Calculated properties

the Ge jump along O-Sn-O, with Sn replacing Si⁴⁺, at a +2.0%-strained Si(110)/SiO<sub>2</sub> interface (model D, around site 16, ∠Si-O-Si = 129° and 152°) was studied in r2SCAN (VASP, relaxed, arrangements: 3), where its formation energy relative to the atom in crystalline Si equals 1.16 eV.
arsenic moving along the Si³⁺–O–Si³⁺ bridge (no. 21, bond angle 146°) at a rough boundary between (001)-oriented silicon and SiO<sub>2</sub> was studied in HSE06 (CP2K, on relaxed structures, arrangements: 3), where its formation energy relative to the atom in crystalline Si equals 4.18 eV.
Si hopping along Si⁴⁺-O-Si⁴⁺ in amorphous SiO2, model A (across 28: Si-O-Si 140°) was studied in r2SCAN (CP2K, relaxed), where its formation energy relative to the atom in crystalline Si equals 4.54 eV.
Ga migration along the Si⁰–Si²⁺–O path at the Si(001)/SiO<sub>2</sub> interface (model B, entry 34, Si–Si bond length 2.34 Å, Si–O–Si bond angle 145°) was studied in r2SCAN (VASP, relaxed, repeats: 2x1x1, spin orbit: False), where its formation energy relative to the atom in crystalline Si equals 2.43 eV.
Within HSE06 (CP2K, on relaxed structures), Mg hopping along O-Sn(for Si⁴⁺)-O at a Si(110)/SiO2 interface, model B (around 20: Si-O-Si 138° and 142°) is found to have a formation energy relative to the atom in crystalline Si of -6.80 eV.
O hopping along O-Si⁴⁺-O at a Si(001)/SiO2 interface, model B (around 12: Si-O-Si 138° and 133°) at +2.0% strain was studied in HSE06, where its formation energy relative to the atom in crystalline Si equals 4.76 eV, its energy change in the hop equals -0.470 eV and its migration barrier equals 1.44 eV.
Ge hopping along Si⁰-Si²⁺-O at a Si(001)/SiO2 interface, model A (entry 7: Si-Si 2.40 Å, Si-O-Si 136°) was studied in HSE06 (VASP, on a learned potential's structure, mesh: 2), where its formation energy relative to the atom in crystalline Si equals 3.19 eV.
Ge hopping along Si³⁺-O-C(for Si⁴⁺) at a Si(110)/SiO2 interface, model D (across 10: Si-O-Si 129°) was studied in HSE06 (remark: the structure didn't stay intact), where its formation energy relative to the atom in crystalline Si equals 1.70 eV.